Calculated properties

1. amorphous InGaZnO4 (cooled at 3 K/ps), Zn atom (bonded to 4 O; 2.90 Å from the defect) at an O vacancy holding two H (charge +2; as one H on metal and a hydroxyl; the missing O was bonded to 1 In, 1 Ga and 1 Zn; nearest metals In at 2.0 Å, Ga at 2.0 Å, Zn at 2.5 Å, Zn at 2.9 Å and Ga at 2.9 Å): LAK on r2SCAN geometries (remark: such values missed their lab check; a learned potential made the glass) ⁶⁷Zn quadrupole coupling constant (C_Q) 26.0 MHz
2. α-cristobalite SiO$_{2}$(101) with single silanols (one OH per surface Si) at 4.9 per nm², reaction O-SiMe3* + Al2Me6 → O-Al2Me5* + SiMe4 (inhibitor's displacement; following O-H* + SiMe3(NMe2) → O-SiMe3* + HNMe2; the grafted Si is bonded to one O of the surface), 1.63 nm² cell: RPBE//r2SCAN+rVV10 (remark: not checked against measurements) adsorption energy before reaction (negative if bound) 0.42 eV, energy of the separated products relative to the separated reactants -0.10 eV, energy of reaction from isolated reactants to isolated products, at the best site identified -0.50 eV, ΔE$_{rxn}$ from the separated reactants to the adsorbed products, prior to desorption 0.12 eV, product desorption energy -0.23 eV